First-principles data

At the r²SCAN level, an O atom (bonded to 1 Ga and 2 Zn; 3.28 Å from the defect) at interstitial H (charge -1; as H on metal; nearest metals Zn at 1.7 Å, Ga at 1.9 Å, Zn at 2.1 Å, Ga at 2.4 Å and Zn at 2.9 Å) in amorphous 1:3:6 indium-gallium-zinc oxide (remark: not checked against measurements; a learned potential made the glass; usually not the lowest form at this charge; without the cell's charged background, about 0.2 eV higher per unit of positive charge; with the core hole its sign may differ) shows an initial-state O 1s binding-energy shift (relative to its element's mean in the defect-free film) of -0.45 eV and an initial-state O 1s binding-energy shift (relative to the same atom without the defect) of 0.04 eV.
According to r²SCAN, InSb (F-43m) with Mg on 3.12% of the In sites (4.5×10²⁰ cm⁻³) (periodic array of neutral dopants, at the undoped r2SCAN+rVV10 lattice) (remark: not checked against measurements) has a change from spin-orbit coupling in the Fermi level's depth in the band (undoped host with as many holes in rigid bands) of 0.161 eV.
According to rev-vdW-DF2, Ni(EtCp)2 adsorbed on Ni/Si-terminated NiSi(111) precovered with 5.2 Cl per nm² (slab cell with a surface area of 1.54 nm²) (remark: this method missed its lab check on clean surfaces; the layer rearranges into a higher form than its reference, and a lower one may exist; the search may have missed a lower arrangement of the layer) has an adsorption energy (negative if bound) of -1.42 eV and a change in adsorption energy from the clean surface (positive if weaker) of 0.73 eV.
At the optB86b-vdW level, a 5-layer stack of H-MoTe2 in AbA BcB CaC AbA BcB stacking (stacking sequence read from the bottom up, capital letters denote anions) (remark: not checked against measurements; sensitive to the choice of valence shells) shows an interlayer binding energy (per interface) of 24.94 meV/Å².
At the r2SCAN+rVV10 level, the reaction O-Zr(NMe2)3* → O-ZrH(NMe2)2* + MeN=CH2 (β-hydride elimination; following O-H* + Zr(NMe2)4 → O-Zr(NMe2)3* + HNMe2; the grafted Zr is bonded to two O of the surface) on hydroxylated monoclinic ZrO2(-111), with 4.5 bridging OH per nm² (1.33 nm² cell) shows a highest occupied level of the slab (after the step, with any gaseous product gone, relative to vacuum) of -5.98 eV, a lowest unoccupied level of the slab (after the step, with any gaseous product gone, relative to vacuum) of -2.46 eV and a change in the cell's outward dipole (after the step, with any gaseous product gone, from the surface before the step) of -0.42 e Å.
At the HSE06 level, a C atom (bonded to 1 O at 1.43 Å and 3 Si at 1.90 to 1.95 Å; 3.0 Å from the defect's centre; 0.8 Å into the 4H-SiC from the interface at the C face (000-1) of 4H-SiC) at interstitial H (charge +1; at the interface at the C face (000-1) of 4H-SiC) in a stack of nitrided SiO2 on the polar faces of 4H-SiC (remark: one small model of the interface) shows an intrinsic-atomic-orbital (IAO) charge of C (ground state) of -0.55 e.
At the r²SCAN level, Os on Ni's site in Ni2Al3 (P-3m1) (rich limits set by the pure elements or spontaneous vacancies, ignoring other compounds) (remark: not checked against measurements) shows a solution energy (Ni-rich, Os from bulk Os) of 0.97 eV and a solution energy (Al-rich, Os from bulk Os) of -0.62 eV.
According to optB88-vdW//rev-vdW-DF2, SiH3 adsorbed on Si-terminated NbSi2(10-12) precovered with 16.9 Nb per nm² (1.53 nm² cell) (remark: the same calculation in rev-vdW-DF2 missed its lab check on clean surfaces; the surface itself rearranges; the layer rearranges into a lower form than its reference; an adsorbed state may be short-lived; the layer is metastable) has a formation energy (against SiH4(g) and H2(g)) of -2.01 eV and a change in adsorption energy from the clean surface (positive if weaker) of -1.16 eV.
According to r2SCAN+rVV10, a short-circuited Ir(111)/Hf0.5Zr0.5O2(111)/Ir(111) capacitor with the film in the ferroelectric Pca2_1 phase (6 cation planes thick, ordered alloy, fcc Ir strained to fit the film, abrupt single-domain model, polarization counted from cubic fluorite, with 1/2 O removed and 1/2 N added for each outermost cation at its top interface, polarized toward the top interface, at the interface that the polarization points away from) (remark: not checked against measurements) has a distance from the film's outermost cations to the electrode's first plane of 2.95 Å, a buckling of the electrode's first plane of 0.14 Å, a Bader charge of the nearer half of the electrode of 0.58 e/nm², a mean Bader charge of the film's outermost O of -1.22 e and a greatest height of the film's O beyond its outermost cations of 1.00 Å.
At the HSE06 level, silicon-site phosphorus next to oxygen-site fluorine in sinoite (Si2N2O) (lowest-energy configuration for each charge state) (remark: not checked against measurements) shows a relaxation volume (charge -2, Fermi level at the valence band top) of 18.6 Å³, a relaxation volume (charge -2, Fermi level at the conduction band bottom) of 0.1 Å³, a slope of the formation energy with tensile biaxial strain in the (001) plane (charge -2, Fermi level at the valence band top) of -246 meV/% and a slope of the formation energy with tensile strain under uniaxial stress along [100] (charge -2, Fermi level at the valence band top) of -97 meV/%.
According to rev-vdW-DF2, the band of the Si-O stretch of O bonded to two Al and Si (mixed with the bend of OH bonded to two Al; skeletal bend at Si bonded to three C and O; one mode per cell) at the reacting site before the step O-SiMe3* + AlMe3 → O-AlMe2* + SiMe4 (earlier: SiMe3(NMe2) binds at O-H and loses NMe2 as HNMe2) on hydroxylated α-Al2O3(0001) surface with 15.3 bridging OH groups per nm² (1.4 nm² per periodic cell) (remark: such values missed their lab check in r2SCAN+rVV10) has a harmonic wavenumber of 906 cm-1.
According to RPBE + harmonic transition-state theory on rescaled r2SCAN geometries and vibrations, a single N atom inserted into amorphous Ta50N32O18 (averaged over the simulated samples, no tunneling contribution) (remark: not checked against measurements; a site's energy may be too low, if the glass itself settled; a most stable site has a host atom moved to another place, and a lower one may have been missed; a cell of the glass isn't fully settled; the settled glass's own saddles weren't calculated, which makes the barrier unsure; an unconverged hop may be higher; exchange with the host's own atoms wasn't searched, and may be easier; for H in metallic glasses such barriers are mostly above the measured ones; a learned potential made the glass; may be off by several orders of magnitude) has a log10 of the diffusivity in m²/s (25 °C) of -48.3, a log10 of the diffusivity in m²/s (100 °C) of -39.9 and a log10 of the diffusivity in m²/s (400 °C) of -25.1.
At the optB88-vdW//rev-vdW-DF2 level, the reaction Si2H6* + Br* → SiH3SiH2* + HBr* on Si-terminated TaSi2(10-12) precovered with 7.9 Br per nm² (1.53 nm² cell) (remark: not checked against measurements; the surface itself rearranges; it may split as it lands; the layer rearranges into a higher form than its reference, and a lower one may exist; an adsorbed state may be short-lived; the layer has a lower arrangement that the search missed; may include a further rebuilding of the surface) shows a reaction energy (each species adsorbed separately) of 0.64 eV.
At the DD-PBE0 on HSE06 geometries level, aluminum-site zirconium next to aluminum-site titanium in wurtzite AlN (charge +1, spin 1/2, about Cs symmetry, nucleus: Zr with 5 N at 2.03 to 2.87 Å, part of the defect, 3.12 Å from the atom with the most spin) (remark: not checked against measurements) shows a quadrupole coupling eQVzz/h of ⁹¹Zr of -21.2 MHz.
At the r2SCAN+rVV10 level, the etch step (*Si)2(*SiH)GeH → the surface without it + GeH2(g) (GeH2 leaving, with its neighbour's H) on Si0.5Ge0.5(100)(2×1) with two H per dimer (one on each atom) (at the Ge that starts bonded to H at 1.54, Si at 2.40, Si at 2.41 and Si at 2.44 Å, whose 2.41 Å bond breaks, whose 2.40 Å bond breaks, whose 2.44 Å bond breaks, 1.22 nm² cell) (remark: its k-points omit Γ, so the gap may be too wide; one random arrangement of the alloy) shows a highest occupied level of the slab (before the step, relative to vacuum) of -5.06 eV and a lowest unoccupied level of the slab (before the step, relative to vacuum) of -3.38 eV.
According to r²SCAN, sodium- and scandium-codoped wurtzite ZnO, with 8.33% and 8.33% of cation sites occupied, respectively (stress-free, Zn40Na4Sc4O48 SQS supercell, one configuration) (remark: not checked against measurements) has a static permittivity perpendicular to c (at fixed strain) of 8.68 and a static permittivity along c (at fixed strain) of 10.34.
At the rev-vdW-DF2 level, the band of the N-N stretch of NH2 bonded to N (one mode per cell) at the reacting site after the step O-MoCl4* + N2H4 → O-MoCl3(NHNH2)* + HCl (earlier: MoCl5 binds at O-H and loses Cl as HCl) on OH-terminated α-cristobalite SiO2(101) with 4.9 single Si-OH groups per nm² (1.6 nm² per periodic cell) (remark: such values missed their lab check in r2SCAN+rVV10; the product may have lower forms) shows a harmonic wavenumber of 1249 cm-1.
According to PBEsol on HSE06 geometries, substitutional zinc next to substitutional platinum in Si-I (charge -1, spin 1/2, about Cs symmetry, nucleus: Si with 1 Pt at 2.32 Å and 3 Si at 2.35 to 2.39 Å, 2.32 Å from the atom with the most spin, mean of 2 alike) (remark: sensitive to the k-mesh) has a net spin on the atom (in its Voronoi cell) of 0.028 electrons.
At the r2SCAN ΔSCF on r2SCAN+rVV10 geometries level, a C atom (in CF; bonded to F, and to 4 W of the surface) of reacted CF3 (split into CF (on W) and 2 × F (on W)) on adsorbate-free W (110) facet (areal coverage of 0.88 per square nanometer) (remark: its lab check passed, but had no case like this; other products may be lower) shows a core-level C 1s binding energy (from the Fermi level, calibrated to one measured line) of 284.52 eV.
According to HSE06 ΔSCF on r2SCAN+rVV10 geometries, a Cl atom (bonded to Cl) of intact adsorbed Cl2 on bare In0.5Ga0.5As(110) surface (areal coverage of 0.69 per square nanometer) (remark: not checked against measurements; the alloy is an ordered stand-in; at best metastable, as a reacted form is lower; less sure, as electrons probably drifted into a level that the hole pulls down) has a core-level Cl 2p3/2 binding-energy shift (relative to Cl bonded to Cl in gaseous Cl2) of -6.63 eV.
According to ωB97X-V, the post-reaction adduct of the vapor-phase protonolysis Co(CH2CHCH2)(CO)3 + HN(CH3)2 → Co(N(CH3)2)(CO)3 + CH3CHCH2 (2S+1 = 1) has a total Hirshfeld charge on the first reactant's atoms of 0.17 e.
According to rev-vdW-DF2, the reaction Al(CH3)3Br* → Al(CH3)3* + Br* on Al-terminated D023-ZrAl3(110) (remark: this method puts whole depositions too far uphill) has a reaction energy (each species adsorbed separately) of -0.73 eV.
According to harmonic transition-state theory on optB88-vdW//rev-vdW-DF2, the reaction Ru(CH2CHCHCH2)(PhEt)* → Ru(CH2CHCHCH2)* + PhEt* on Ru(10-15) precovered with 5.9 NH per nm² (1.69 nm² cell, PhEt: ethylbenzene) (remark: the same calculation in rev-vdW-DF2 missed its lab check on clean surfaces' barriers; the layer rearranges into a higher form than its reference, and a lower one may exist; the barrier may be far too high, as the path may not begin at the reactant's lowest pose; the search may have missed a lower arrangement of the layer; may be too fast, as any rise to the separated fragments isn't counted) has a log10 of the forward rate constant in s⁻¹ (200 °C) of 4.8, a log10 of the forward rate constant in s⁻¹ (300 °C) of 6.2 and a log10 of the forward rate constant in s⁻¹ (400 °C) of 7.2.
According to GGA-PBEsol, hafnium at an interstitial site in cubic Y2O3 (Ia-3) (at the lowest point of the migration energy curve) (remark: not checked against measurements) has a relaxation volume (charge +2, Fermi level at the valence band top) of 13.4 Å³ and a relaxation volume (charge +2, Fermi level at the conduction band bottom) of 21.6 Å³.